DFT results

| compound | system | functional | remark | result |
|---|---|---|---|---|
| dissociation of adsorbed SiF$_{2}$CH$_{3}$ into adsorbed CH$_{3}$ and SiF$_{2}$ on Si/Ti-terminated C54-TiSi$_{2}$(131) (axis setting a < b < c) | - | rev-vdW-DF2 | this method missed its lab check | activation energy from the adsorbed reactant 0.74 eV |
| reaction Ir(acac)(CO)$_{2}$* → Ir(CO)$_{2}$* + acac* on Ir(111) precovered with 3.7 NH per nm² | 1.61 nm² cell, acac: acetylacetonate | rev-vdW-DF2 | this method missed its lab check on clean surfaces' barriers; the layer has a lower arrangement that the search missed; the barrier may be far too high, as the path may not begin at the reactant's lowest pose; the layer rearranges into a higher form than its reference, and a lower one may exist; the search may have missed a lower arrangement of the layer; DFT didn't follow the whole path | activation energy from the adsorbed reactant 1.52 eV; E$_{TS}$ relative to the gas-phase reactant -1.11 eV; coverage-induced shift of the transition-state energy from its clean-surface value, both relative to the gas phase 0.72 eV |
| reaction Ru(hfac)2(CO)2* → Ru(hfac)2(CO)* + CO* on Ru(0001) precovered with 12.6 Si per nm² | 1.59 nm² cell, hfac: hexafluoroacetylacetonate | optB88-vdW//rev-vdW-DF2 | the same calculation in rev-vdW-DF2 missed its lab check on clean surfaces' barriers; an adsorbed state may be short-lived; the layer has a lower arrangement that the search missed; the surface itself rearranges; the search may have missed a lower arrangement of the layer | activation energy from the adsorbed reactant 1.01 eV |
| reaction Al(CH3CH(CH2)CH3)3* → Al(CH3CH(CH2)CH3)2* + CH3CH(CH2)CH3* on Al-terminated θ-CuAl2(001) precovered with 5.5 I per nm² | slab cell with a surface area of 1.83 nm² | optB88-vdW//rev-vdW-DF2 | the same calculation in rev-vdW-DF2 missed its lab check on clean surfaces' barriers; it may split as it lands; the surface itself rearranges; the layer rearranges into a higher form than its reference, and a lower one may exist; the search may have missed a lower arrangement of the layer; only an estimate, as no saddle converged | activation energy from the adsorbed reactant 0.87 eV |
| surface reaction AlHF* → AlH* + F* on aluminum-terminated D023-ZrAl$_{3}$(110) | - | RPBE//rev-vdW-DF2 | - | activation energy from the adsorbed reactant 0.40 eV |
| reaction iPr-dad* → CH3CH(CH3)NCHCNCH(CH3)CH3* + H* on Co/Si-terminated CoSi2(110) | iPr-dad: 1,4-diisopropyl-1,4-diazabutadiene | rev-vdW-DF2 | this method missed its lab check | activation energy from the adsorbed reactant 0.48 eV; E$_{TS}$ relative to the gas-phase reactant -2.22 eV |
| elementary step Mo((CH$_{3}$)$_{3}$CN)2Cl$_{2}$* → Mo((CH$_{3}$)$_{3}$CN)2Cl* + Cl* on an Zn-precovered (14.3 nm⁻²) Mo(110) slab | slab cell with a surface area of 1.75 nm² | RPBE//rev-vdW-DF2 | an adsorbed state may be short-lived; the reactant is unbound in this method, so this means little; the top lies below the separated reactants or products | activation energy from the adsorbed reactant -0.02 eV |
| the reaction Al(CH3)I2* → Al(CH3)I* + I* on Al/Cu-terminated η2-CuAl(001) (axes b < c < a) | - | RPBE//rev-vdW-DF2 | the saddle has no imaginary mode on a rigid slab | activation energy from the adsorbed reactant 0.35 eV; E$_{TS}$ relative to the gas-phase reactant -0.94 eV |